Compound	Case	Functional	Result
gaseous YEt2(NH2)⁺	doublet, rearranged, cation of: amidodiethylyttrium	ωB97X-D3(BJ)	shortest Y–C distance 2.252 angstrom; Y–N interatomic distance 2.077 angstrom
gaseous YEt2(OH)⁻	doublet, rearranged, anion of: diethyl(hydroxo)yttrium	ωB97X-D3(BJ)	shortest Y–C distance 2.405 angstrom; Y–O interatomic distance 2.049 angstrom